Computed values

Compound  System  Functional  Remark  Shortest O-Ta bond length between adsorbate and surface [Å]  Shortest C-Ta bond length between adsorbate and surface [Å]  Largest C-O bond length change upon adsorption [Å]  Largest Δr(C–C) upon adsorption [Å]  Largest C-F bond length change upon adsorption [Å]
CF3COOH on the bare Ta-terminated θ-TaN(0001) surface  adsorbed without dissociation, 1.12/nm²  r2SCAN+rVV10  the surface is metastable, as it has a lower form; at best metastable, as a reacted form is lower in r2SCAN+rVV10  2.12  2.18  0.286  -0.033  0.020